DFT results

DFT (PBEsol) run on Sr₂AuSb (Fm-3m), (110) facet, 5.5 Å thick film finished: surface energy γ = 0.56 J m⁻²